Simulation summary

a 6-atom W cluster on fluorinated α-Al2O3(0001), with 15.3 bridging F per nm², lowest form found, unreacted with the surface by HSE06+D3(BJ)//r2SCAN+rVV10 (remark: the same calculation in r2SCAN+rVV10 missed its lab check; rests on an intact structure that is metastable against reacting with the surface) -> binding energy per atom against isolated adatoms (positive if bound) 3.77 eV, binding energy per atom against free atoms (positive if bound) 4.10 eV, energy to split into adsorbed clusters of 4 and 2 atoms 7.49 eV
Ir_5 cluster on an h-BN monolayer, lowest-lying isomer found, unreacted with the support by PBEsol (remark: the same calculation in r2SCAN+rVV10 missed its lab check; a cluster changed between flat and heaped in this method; the flat form isn't level) -> binding energy per atom against isolated adatoms (positive if bound) 3.11 eV, energy to detach one atom as an isolated adatom 3.71 eV, energy per atom relative to the bulk metal 3.63 eV, binding energy per atom against free atoms (positive if bound) 4.74 eV, energy to split into adsorbed clusters of 3 and 2 atoms 4.98 eV
Ir4 cluster adsorbed on monolayer MoSe₂, lowest-lying isomer found, unreacted with the support by HSE06+D3(BJ)//r2SCAN+rVV10 (remark: the same calculation in r2SCAN+rVV10 missed its lab check; rests on an intact structure that is metastable against reacting with the surface; the program warned about an electronic state) -> binding energy per atom against isolated adatoms (positive if bound) 1.20 eV, energy to split into adsorbed clusters of 2 and 2 atoms 3.52 eV
adsorbed In cluster of size n = 2 on Ru(0001), lowest-lying isomer found, unreacted with the support by PBEsol (remark: the same calculation in r2SCAN+rVV10 missed its lab check) -> binding energy per atom against isolated adatoms (positive if bound) 0.03 eV, energy to detach one atom as an isolated adatom 0.07 eV, binding energy per atom against free atoms (positive if bound) 3.55 eV
Cu6 supported on 4H-SiC(0001) with one H bonded to every surface Si atom, lowest-lying isomer found, unreacted with the support by rev-vdW-DF2 (remark: the same calculation in r2SCAN+rVV10 missed its lab check; rests on an intact structure that is metastable against reacting with the surface) -> binding energy per atom against isolated adatoms (positive if bound) 1.54 eV, energy per atom relative to the bulk metal 1.55 eV, binding energy per atom against free atoms (positive if bound) 2.05 eV, energy to split into adsorbed clusters of 4 and 2 atoms 2.09 eV, energy to split into adsorbed clusters of 3 and 3 atoms 2.57 eV
adsorbed Bi cluster of size n = 3 on Cu(111), lowest-lying isomer found, unreacted with the support by r2SCAN+rVV10 (remark: this method missed its lab check) -> binding energy per atom against isolated adatoms (positive if bound) 0.26 eV, energy to detach one atom as an isolated adatom 0.47 eV, binding energy per atom against free atoms (positive if bound) 3.24 eV
a 5-atom Ta cluster on Si(111), with one CH3 on each top Si atom, lowest form found, unreacted with the surface by rev-vdW-DF2 (remark: the same calculation in r2SCAN+rVV10 missed its lab check; may include a change of the surface itself; rests on an intact structure that is metastable against reacting with the surface) -> binding energy per atom against isolated adatoms (positive if bound) 4.71 eV, energy to detach one atom as an isolated adatom 6.11 eV
4-atom Pt cluster on bare Ta-terminated θ-TaN(0001), lowest-lying isomer found, unreacted with the support by r2SCAN+rVV10 (remark: this method missed its lab check; the program warned about an electronic state; the slab's magnetism may be an artefact; a cluster changed between flat and heaped in this method) -> binding energy per atom against isolated adatoms (positive if bound) 0.00 eV, energy to detach one atom as an isolated adatom 0.05 eV, energy per atom relative to the bulk metal -1.40 eV, binding energy per atom against free atoms (positive if bound) 7.51 eV, energy to split into adsorbed clusters of 2 and 2 atoms 0.26 eV
Pt_4 on bare β-Mo₂N-type tetragonal W₂N(001), lowest-lying isomer found, unreacted with the support by RPBE (remark: the same calculation in r2SCAN+rVV10 missed its lab check; rests on an intact structure that is metastable against reacting with the surface; the surface is metastable, as it has a lower form) -> binding energy per atom against isolated adatoms (positive if bound) -0.27 eV, energy to detach one atom as an isolated adatom -0.03 eV, energy per atom relative to the bulk metal -0.44 eV, binding energy per atom against free atoms (positive if bound) 5.27 eV
3-atom Cu cluster on TiN(111), with a full layer of O in the places of the next N, and H on one O in three, lowest-lying isomer found, unreacted with the support by PBEsol (remark: the same calculation in r2SCAN+rVV10 missed its lab check; the intact adatom is only metastable; an idealized termination) -> binding energy per atom against isolated adatoms (positive if bound) 1.03 eV, energy to detach one atom as an isolated adatom 1.73 eV
4-atom silver nucleus on α-cristobalite SiO₂(101) bearing 4.9 single (non-geminal) silanols per nm², lowest-lying isomer found, unreacted with the support by r2SCAN+rVV10 (remark: this method missed its lab check; may include a change of the surface itself) -> binding energy per atom against isolated adatoms (positive if bound) 1.18 eV, energy to detach one atom as an isolated adatom 1.88 eV, energy per atom relative to the bulk metal 1.58 eV, binding energy per atom against free atoms (positive if bound) 1.60 eV, energy to split into adsorbed clusters of 2 and 2 atoms 0.93 eV
a 5-atom Al cluster on Ag(111), lowest form found, unreacted with the surface by r2SCAN+rVV10 (remark: this method missed its lab check) -> binding energy per atom against isolated adatoms (positive if bound) 0.73 eV, energy to detach one atom as an isolated adatom 1.15 eV, energy per atom relative to the bulk metal 0.37 eV, binding energy per atom against free atoms (positive if bound) 3.37 eV, energy to split into adsorbed clusters of 3 and 2 atoms 1.47 eV
Au_4/ZnO(10-10) (wurtzite, bare surface), lowest-lying isomer found, unreacted with the support by PBEsol (remark: the same calculation in r2SCAN+rVV10 missed its lab check; a larger cell may hold a lower, longer shape) -> binding energy per atom against isolated adatoms (positive if bound) 1.15 eV, energy to detach one atom as an isolated adatom 2.09 eV, energy per atom relative to the bulk metal 1.05 eV, binding energy per atom against free atoms (positive if bound) 2.68 eV, energy to split into adsorbed clusters of 2 and 2 atoms 0.63 eV
a 2-atom Pd cluster on monolayer MoS2, lowest form found, unreacted with the surface by rev-vdW-DF2 (remark: the same calculation in r2SCAN+rVV10 missed its lab check) -> binding energy per atom against isolated adatoms (positive if bound) 0.06 eV, energy to detach one atom as an isolated adatom 0.13 eV, energy per atom relative to the bulk metal 1.62 eV, binding energy per atom against free atoms (positive if bound) 2.40 eV
adsorbed Re cluster of size n = 3 on W(110), lowest-lying isomer found, unreacted with the support by RPBE (remark: the same calculation in r2SCAN+rVV10 missed its lab check) -> binding energy per atom against isolated adatoms (positive if bound) 0.02 eV, energy to detach one atom as an isolated adatom 0.24 eV, energy per atom relative to the bulk metal 0.77 eV, binding energy per atom against free atoms (positive if bound) 6.27 eV
a 3-atom Rh cluster on chlorinated monoclinic HfO2(-111), with 2.3 terminal Cl and 6.9 bridging Cl per nm², lowest form found, including any reaction with the surface by PBEsol (remark: the same calculation in r2SCAN+rVV10 missed its lab check; may include a change of the surface itself; an atom lies within the surface; it reacts with the surface, and a lower structure may well be missing) -> binding energy per atom against isolated adatoms (positive if bound) 0.88 eV